Computed values

| formula | system | theory | remark | ⁶⁷Zn quadrupolar coupling constant C_Q [MHz] |
|---|---|---|---|---|
| In-Zn-O in the amorphous phase (In:Zn at. ratio 1:5) | Zn atom (bonded to 4 O; to 5 O without the defect; 3.03 Å from the defect) at interstitial H (charge +1; as a hydroxyl; nearest metals Zn at 2.2 Å, Zn at 2.4 Å, Zn at 2.5 Å, Zn at 2.6 Å and Zn at 3.0 Å) | LAK on r2SCAN geometries | such values missed their lab check; a learned potential made the glass; includes a lasting rearrangement of the glass | 22.3 |
| amorphous Ga-Zn oxide (Ga:Zn = 1:2) | Zn atom (bonded to 4 O; 2.45 Å from the defect) at interstitial H (charge -1; as a hydroxyl; nearest metals Zn at 2.4 Å, Zn at 2.5 Å, Zn at 2.6 Å, Zn at 2.6 Å and Ga at 3.2 Å) | HSE06 on r2SCAN geometries | such values missed their lab check; a learned potential made the glass; metals trap two of the electrons, and in HSE06 such forms are almost never as stable as charge +1; includes a lasting rearrangement of the glass | -25.7 |